| Formula | Symmetry | System | Functional | Calculated band gap E_g [eV] | observed |
|---|---|---|---|---|---|
| wurtzite Si0.5Ge0.5 | - | - | GFN1-xTB (tight binding) | 0.46 | Si0.5Ge0.5 (alloy, amorphous): optical gap 1.43 eV (film, hydrogenated a-Si,Ge:H, about 50 at.% Ge, magnetron sputtered, Tauc plot) |
| TaGeSi (0001) surface | P3212, No. 153 | film thickness 4.4 Å | PBE | 0.00 | bulk TaGeSi (phase not stated): band gap 0 eV (metallic, no gap) |